First-principles data

dehydrated a-SiO2 (strained, exposed Si sites, 1.4 free OH nm⁻²), C atom (bonded to 3 H and Al; C-Al 1.95 Å) of intact adsorbed AlMe2(OiPr), adsorbed at a surface density of 0.69 × 10¹⁴ per cm² by PBEsol ΔSCF on r²SCAN+rVV10 geometries (remark: its lab check passed, but had no case like this; one small patch, and a learned potential made the glass; the surface is metastable, as it has a lower form; at best metastable, as a reacted form is lower) => C 1s XPS binding energy referred to the vacuum level of the surface before adsorption and calibrated to a single measured peak 289.64 eV
a-Si2N2O with 1.7 NH2, 3.4 OH and 3.4 NH surface sites per nm², band of the bend of OH bonded to Si (mixed with the antisymmetric Si-N stretch of NH bonded to two Si; the 2nd highest in wavenumber of 3 such; one mode per cell), 1.2 nm² surface cell by r²SCAN+rVV10 (remark: not checked against measurements; one small patch, and a learned potential made the glass) => integrated IR absorption intensity per cell, polarised along the surface normal 0.1 km/mol
dipolar dissociation (DD) channel e⁻ + CH2Br → Br⁻ + [CH2]⁺ + e⁻ (gas phase) by CCSD(T)//ωB97X-D3(BJ) (remark: not checked against measurements) => thermodynamic threshold (T = 0 K) 10.42 eV
amorphous form of Ga2O3, O atom (bonded to 3 Ga; 2.88 Å from the defect) at an O vacancy holding one H (charge +1; as H on metal; the missing O was bonded to 3 Ga; nearest metals Ga at 1.8 Å, Ga at 1.8 Å, Ga at 2.6 Å, Ga at 3.1 Å and Ga at 3.4 Å) by LAK on r²SCAN geometries (remark: such values missed their lab check; a learned potential made the glass) => ¹⁷O quadrupole coupling constant (C_Q) 6.27 MHz
a-HfO2 slab with 6.7 surface OH per nm², reaction O-H* + Ru(tmm)(CO)3 → O-Ru(CO)3(tmm·H)* (Ru(tmm)(CO)3 = tricarbonyl(trimethylenemethane)ruthenium) at a full inhibitor layer of 3-hexyne (bound by hexyne + H* → C6H11*; 2.5 per nm²), less one molecule per cell,, cell footprint 1.19 nm², gas pressure set to 10 Pa by transition-state theory on HSE06-D3(BJ)//r²SCAN+rVV10 (remark: not checked against measurements; from a constrained structure, not a true saddle; one patch of a glass that a learned potential made; the true top may be higher; with estimated vibrations) => Arrhenius activation energy Ea with the adsorbed state as initial state, T = 250 °C 1.45 eV, log10 of the rate constant from the adsorbed state in s⁻¹ at 250 °C -2.1, log10 of the back-reaction rate constant in s⁻¹ at 250 °C 5.5, log10 of the gross forward rate per site in s⁻¹ at 250 °C, not corrected for the reverse reaction -7.8
the reaction CH3C(O)NCH* + O* → CH3C(O)NC* + OH* on Ir(111) by RPBE//rev-vdW-DF2 (remark: not checked against measurements) => reaction energy with each species adsorbed separately -0.24 eV
the gas-phase dissociation AlCl2(hfac)⁻ → AlCl(hfac) + Cl⁻, hfac: hexafluoroacetylacetonato by ωB97M-V//ωB97X-D3(BJ) (remark: not checked against measurements) => ΔE_diss(0 K) 3.82 eV
amorphous Si3N4 with 4.3 NH2 and 4.3 NH per nm², reaction N-H* + Ru(tmm)(CO)3 → N-Ru(CO)3(tmm·H)* (Ru(tmm)(CO)3 = tricarbonyl(trimethylenemethane)ruthenium) at a full inhibitor layer of hexafluoroacetylacetone (enol) (bound by Hhfac + NH2* → C5HO2F6* + NH3; 1.7 per nm²), less one molecule per cell,, 1.16 nm² cell by optB88-vdW//r²SCAN+rVV10 (remark: not checked against measurements; its edge-sharing tetrahedra may be unusually reactive; one patch of a glass that a learned potential made; the slab has a lower form) => transition-state level, with the zero of energy at the separated reactants 0.10 eV, transition-state energy relative to the adsorbed state 1.05 eV, transition-state energy difference between the inhibited and uninhibited surfaces (inhibited − uninhibited, each at its best site) -0.03 eV, reaction energy from the separated reactants to the adsorbed products -0.60 eV
gas-phase reaction CoCp(CO) + Si(OH)2(OSiH3)2 → CoH(OSi(OH)(OSiH3)2)Cp(CO), second reactant: a molecular model of a geminal silanol; surface modeled: silica by PW6B95-D3(BJ)//ωB97X-D3(BJ) (remark: not checked against measurements) => ΔHr(T = 298 K) 17.2 kJ/mol
Ir_3 cluster on the clean wurtzite ZnO(10-10) surface, no chemical reaction with the support by rev-vdW-DF2 (remark: the same calculation in r2SCAN+rVV10 missed its lab check; a much lower form may have been missed; rests on an intact structure that is metastable against reacting with the surface; the flat form isn't level) => energy of the heaped or upright form less the flat-lying form 0.55 eV
CH3CH(CH3)NC(CH3)N* on Co/Si-terminated CoSi(100) by r²SCAN+rVV10//rev-vdW-DF2 (remark: the same calculation in rev-vdW-DF2 missed its lab check; the slab's lower magnetic state isn't used) => energy of formation from CH4(g), NH3(g) and H2(g) 4.00 eV
otherwise H-covered diamond(001)-2×1, reaction CH3* → CH2* + H* (decomposition of an adsorbed fragment; the group's H moves to a surface C atom that is bonded to its site) at the two atoms of one dimer (C-CH3 and bare C), 1.01 nm² supercell by ωB97M-V//r²SCAN+rVV10 with a CCSD(T) cluster correction (remark: not checked against measurements) => reaction energy, E(products) − E(reactants) -0.29 eV
two-atom system of uncharged N and Pt in free space, energies in the center-of-mass system, classical scattering by the repulsive branch of the lowest state identified by scalar-relativistic CCSD(T) (remark: not checked against measurements) => diffusion cross section at 100 eV 2.70 Å², diffusion cross section at 300 eV 1.70 Å², diffusion cross section at 1000 eV 0.896 Å², diffusion cross section at 3000 eV 0.428 Å²
aqueous cleavage of the Si-O bond of SiF2-O in the ring SiF2O(SiH2O)4 (a cluster model of SiO2) by OH⁻, with 3 extra explicit water molecules and 1 M etchant, via an associative route by r²SCAN-D4/SMD//B3LYP-D4 (remark: this method missed its lab check; the change with temperature is unreliable) => log10(k_Eyring/s⁻¹) per bond at 80 °C with 1 mol/L etchant 4.6
reaction SiC* → C* + Si* on Ru/Si-terminated CsCl-type RuSi(110) by RPBE//rev-vdW-DF2 => activation energy (Ea) relative to the adsorbed reactant state 0.71 eV
isolated neutral Re–Re diatomic system, lowest-energy spin-unrestricted solution found by scalar-relativistic r²SCAN (remark: spin-contaminated, so the true ground state's may differ) => excess of α over β electrons at an interatomic distance of 0.9 Å 2, excess of α over β electrons at an interatomic distance of 1 Å 2, excess of α over β electrons at an interatomic distance of 1.1 Å 2, excess of α over β electrons at an interatomic distance of 1.3 Å 0.00, excess of α over β electrons at an interatomic distance of 2 Å 2
gaseous Ir(CO)(NO)⁻, doublet, anion of: carbonyl(nitrosyl)iridium by ωB97X-D3(BJ) => Ir–C interatomic distance 1.820 Å, Ir–N interatomic distance 1.807 Å, C–Ir–N angle 138 degrees
amorphous InGaZnO4 with a low mass density of 4.75 g cm⁻³, O atom (bonded to 1 In, 1 Ga and 1 Zn; 2.68 Å from the defect) at interstitial H (charge -1; as a hydroxyl; nearest metals Ga at 2.4 Å, Zn at 2.6 Å, In at 2.6 Å, Ga at 3.0 Å and Ga at 3.1 Å) by LAK on r²SCAN geometries (remark: such values missed their lab check; a learned potential made the glass; metals trap two of the electrons, and in HSE06 such forms are almost never as stable as charge +1; includes a lasting rearrangement of the glass) => ¹⁷O quadrupole coupling constant (C_Q) 4.67 MHz
AlN(0001) with three NH2 and one NH3 per four surface Al atoms, trimethoxy(propyl)silane adsorbed, cell footprint 1.00 nm², gas pressure set to 10 Pa by transition-state theory on HSE06-D3(BJ)//r²SCAN+rVV10 (remark: not checked against measurements; the polar slab has an unscreened field) => log10 of the fractional coverage of physisorbed or chemisorbed intact molecules in equilibrium with the gas at 250 °C, not counting reactions -7.2
gas-phase reaction Si(NEt2)4 + HF → SiF(NEt2)3 + HNEt2 by PBE0-D3(BJ) (remark: not checked against measurements; the barrier from the reactants' complex may be much higher) => one-step barrier height in enthalpy at 298 K with respect to the free reactants 43.4 kJ/mol, Eyring activation entropy of one step at 298 K and 1 bar, with separated reactants as reference -149 J/(mol K)
interstitial O near the interface of amorphous HfO2 on amorphous In3GaZn2O8, 5.9 Å into the amorphous HfO2 from interface 1, bonded to 2 Hf + 1 O at charge +2, bonded to 3 Hf at charge -2 by hybrid DFT (HSE06) (remark: one site in one model; a metastable level; the glass itself may hold the carrier; this method missed its lab check) => 0/-1 CTL referenced to the VBM of amorphous In3GaZn2O8 1.77 eV, depth of the (0/-1) defect level below the conduction band edge of amorphous In3GaZn2O8 0.50 eV, 0/-1 CTL referenced to the VBM of amorphous HfO2 2.24 eV, depth of the (0/-1) defect level below the conduction band edge of amorphous HfO2 3.31 eV
2-atom Mo cluster on bare NiSi(010), in the setting Pnma, whose b is the shortest axis, lowest-energy motif found, surface reactions not excluded by RPBE (remark: the same calculation in r2SCAN+rVV10 missed its lab check; may include a change of the surface itself; it reacts with the surface, and a lower structure may well be missing; the thin slab distorts; the surface is metastable, as it has a lower form) => Eb/n relative to isolated adatoms (positive = attractive) 0.20 eV, formation energy per atom relative to the bulk metal 0.48 eV, E_bind per atom, free-atom reference (positive = stable) 5.18 eV
gas-phase reaction ScCl3(OH2) → ScCl3 + H2O by a collision-limit estimate on PBE0-D3(BJ) (remark: not checked against measurements) => log10 of an upper bound on the high-pressure rate constant in s⁻¹ at 200 °C 3.5, log10 of an upper bound on the high-pressure rate constant in s⁻¹ at 300 °C 5.7, log10 of an upper bound on the high-pressure rate constant in s⁻¹ at 400 °C 7.2
gaseous SbH2(NHtBu) by PBE0-D3(BJ) => shortest Sb-H bond in the coordination sphere of the central atom 1.712 Å, longest antimony-hydrogen distance from centre to ligand 1.724 Å, d(Sb-N), centre to ligand 2.027 Å, q(Sb) of the central atom, IAO 0.58 e, Bader charge of the central Sb atom 1.20 e
Co-doped, O-deficient tetragonal HfO2 (P42/nmc) with Co on 9.38% of cation sites and compensating vacancies on 4.69% of O sites, fully relaxed Hf29Co3O61 supercell, one special quasi-random structure by DFT (r2SCAN) (remark: the same calculation in r2SCAN+rVV10 missed its lab check; the tetragonal cell is distorted, and is tetragonal only on average) => relative energy (polar Pca2_1 phase = 0) -22.9 meV per formula unit
gaseous ScCl3(PH3), name: trichloro(phosphine)scandium by ωB97M-V//ωB97X-D3(BJ) => ΔE_relax (cation, neutral geometry → cation geometry) -1.09 eV, change in anion energy upon geometry optimization from the neutral structure -0.67 eV
surface reaction Ta(CH3)2Cl* → Ta(CH3)Cl* + CH3* on the N termination of ε-phase TaN(10-11) by harmonic transition-state theory on rev-vdW-DF2 (remark: this method missed its lab check on barriers) => base-10 logarithm of the forward reaction rate constant in s⁻¹ at 200 °C 10.5, base-10 logarithm of the forward reaction rate constant in s⁻¹ at 300 °C 11.0, base-10 logarithm of the forward reaction rate constant in s⁻¹ at 400 °C 11.3, lg(k_rev/s⁻¹) at 300 °C, site-normalised, unit coverages 6.9
H-passivated Si(110) with a single H bonded to every outermost Si atom, (dimethylamino)trimethylsilane adsorbed, cell footprint 1.25 nm², gas pressure set to 10 Pa by transition-state theory on r²SCAN+rVV10 (remark: not checked against measurements) => log10 of the fractional coverage of physisorbed or chemisorbed intact molecules in equilibrium with the gas at 250 °C, not counting reactions -9.4
amorphous In2O3, O atom (bonded to 4 In; 3.05 Å from the defect) at an O vacancy holding two H (charge +2; as one H on metal and a hydroxyl; the missing O was bonded to 4 In; nearest metals In at 2.1 Å, In at 2.5 Å, In at 2.8 Å, In at 2.9 Å and In at 3.5 Å) by HSE06 on r²SCAN geometries (remark: such values missed their lab check; a learned potential made the glass) => ¹⁷O quadrupole coupling constant (C_Q) 1.70 MHz
the gas-phase dissociative ionization e⁻ + Mo(iPrCp)2H2 → Mo(iPrCp)2H + H⁺ + 2 e⁻ by r²SCAN-D4//ωB97X-D3(BJ) (remark: not checked against measurements) => thermodynamic threshold (T = 0 K) 16.39 eV
gaseous tin tetraiodide (SnI4), I atom (bonded to Sn; one of 4 alike), free gas-phase molecule by HSE06 ΔSCF on r²SCAN+rVV10 geometries => I 3d5/2 binding energy (referenced to the vacuum level, calibrated to one measured line) 626.38 eV, I 3d5/2 binding energy minus that of I bonded to H in gaseous HI -1.18 eV
bare Cu(110), etch step CH3Cl(g) → CH3 (on 2 Cu) + Cl (on 2 Cu) (CH3Cl breaking its C-Cl bond), 1.08 nm² cell by r²SCAN+rVV10 (remark: not checked against measurements) => initial-state adsorption energy E_ads (negative values indicate binding) -0.61 eV, energy change from the separated reactants to the product -2.23 eV